| formula | space group | case | theory | remark | result | observed |
|---|---|---|---|---|---|---|
| t-HfO2 | - | +0.5% uniaxial strain along [001] | DFT-PBE | - | calculated direct band gap 4.757 eV | unstrained HfO2 (phase not stated): smallest direct gap 5.9 eV |
| 4H-SZn | P6_3mc | - | DFT-PBEsol | - | lowest zone-centre optic mode frequency (negative when imaginary) 56.81 cm^-1; relative permittivity ε_r (electronic contribution, averaged over directions) 6.029; direction-averaged n(0) 2.455; optical birefringence (extraordinary minus ordinary) 0.012 | SZn (phase not stated): electronic permittivity 5.07 (300 K); SZn (sphalerite, F-43m): refractive index 2.37 (at 589 nm); SZn (wurtzite, P63mc): size of the birefringence 0.004 (single crystal, at 1400 nm) |
| Bi2WO6 | Cmce | - | DFT-PBEsol | - | largest O–ligand distance in the first coordination shell 2.362 Å | - |
| SrZrC2I2 | Cm | +2.4% biaxial strain in the (001) plane, other dimensions held | PBE+D3(BJ) | - | mean density of states in a window of roughly ±0.2 eV centred on E_F 0.335 states/eV per atom; elastic strain energy 7.699 meV per atom; mean in-plane stress σ_∥ (positive = tensile) 2.118 GPa | - |
| PdPt2Te3 | Cmc2_1 | -2% biaxial strain in the (001) plane | DFT-PBE | doubtful | elastic strain energy 9.147 meV per atom | - |
| Ga2MoSc | Pmm2 | +1% biaxial strain in the (001) plane | DFT-PBEsol | - | largest Ga–ligand distance in the first coordination shell 3.152 Å; perpendicular strain ε_⊥ along the (001) normal -0.887 % | - |
| AlGa2Sb3 | P3m1 | - | PBEsol+D3 | - | V/N 28.7 Å3/atom | - |
| AgBr2Rb | P-3m1 | - | PBE+D3(BJ) | - | V/N 31.1 Å3/atom | - |